First-principles data

r2SCAN+rVV10 predicts that orthorhombic Cu2CdSnTe2S2 (Fmm2) has a mean vibrational frequency of 146 cm⁻¹, a TD derived from the average phonon frequency of 281 K, a width of the widest forbidden frequency range between phonon bands of 34 cm⁻¹, an E_ZPE of 27.2 meV atom⁻¹ and an isochoric specific heat capacity (298 K) of 0.279 J/g·K. r2SCAN gives beta-molybdic oxide (P2_1/c) a first moment of the normalized molybdenum partial phonon density of states of 283 cm⁻¹ and a first moment of the normalized oxygen partial phonon density of states of 448 cm⁻¹. r2SCAN+rVV10 predicts that K2NaBP2 (C2/m) has a first moment of the normalized potassium partial phonon density of states of 104 cm⁻¹, a first moment of the normalized sodium partial phonon density of states of 159 cm⁻¹, a first moment of the normalized boron partial phonon density of states of 565 cm⁻¹ and a first moment of the normalized phosphorus partial phonon density of states of 223 cm⁻¹. r2SCAN+rVV10 predicts that tetragonal AgCuCdSnSe4 (I-4) has a first moment of the normalized silver partial phonon density of states of 77 cm⁻¹, a first moment of the normalized copper partial phonon density of states of 115 cm⁻¹, a first moment of the normalized cadmium partial phonon density of states of 98 cm⁻¹, a first moment of the normalized tin partial phonon density of states of 135 cm⁻¹ and a first moment of the normalized selenium partial phonon density of states of 149 cm⁻¹. r2SCAN gives tetragonal MnFe3Al4 (P4/mmm) a first moment of the normalized manganese partial phonon density of states of 214 cm⁻¹, a first moment of the normalized iron partial phonon density of states of 194 cm⁻¹ and a first moment of the normalized aluminum partial phonon density of states of 299 cm⁻¹. r2SCAN predicts that B2 IrAl (Pm-3m) has a first moment of the normalized iridium partial phonon density of states of 139 cm⁻¹ and a first moment of the normalized aluminum partial phonon density of states of 325 cm⁻¹. r2SCAN predicts that orthorhombic ordered Sn0.5Ge0.5O2 (Cmmm) has a first moment of the normalized tin partial phonon density of states of 223 cm⁻¹, a first moment of the normalized germanium partial phonon density of states of 268 cm⁻¹ and a first moment of the normalized oxygen partial phonon density of states of 495 cm⁻¹. r2SCAN+U gives InVF3 (Pm-3m) a first moment of the normalized indium partial phonon density of states of 51 cm⁻¹, a first moment of the normalized vanadium partial phonon density of states of 253 cm⁻¹ and a first moment of the normalized fluorine partial phonon density of states of 222 cm⁻¹. r2SCAN+U predicts that SrCo4O8 (C2/m) has a first moment of the normalized strontium partial phonon density of states of 118 cm⁻¹, a first moment of the normalized cobalt partial phonon density of states of 356 cm⁻¹ and a first moment of the normalized oxygen partial phonon density of states of 505 cm⁻¹. r2SCAN+rVV10 gives tetragonal Cu2MnGaTe4 (I-42m) a first moment of the normalized copper partial phonon density of states of 134 cm⁻¹, a first moment of the normalized manganese partial phonon density of states of 166 cm⁻¹, a first moment of the normalized gallium partial phonon density of states of 156 cm⁻¹ and a first moment of the normalized tellurium partial phonon density of states of 112 cm⁻¹. r2SCAN gives hexagonal Ba3TiIr2O9 (P6_3/mmc) a first moment of the normalized barium partial phonon density of states of 102 cm⁻¹, a first moment of the normalized titanium partial phonon density of states of 256 cm⁻¹, a first moment of the normalized iridium partial phonon density of states of 190 cm⁻¹ and a first moment of the normalized oxygen partial phonon density of states of 394 cm⁻¹. r2SCAN gives hexagonal CaIn2P2 (P6_3/mmc) a first moment of the normalized calcium partial phonon density of states of 164 cm⁻¹, a first moment of the normalized indium partial phonon density of states of 115 cm⁻¹ and a first moment of the normalized phosphorus partial phonon density of states of 255 cm⁻¹.